Simulation summary

Calculations on In2GaN3 (space group Cmc2_1, no. 36) (carriers: electrons) with full matrix elements in PBEsol, on HSE06's bands yield an electron mobility calculated with full electron–phonon matrix elements of 3600 cm2/V·s.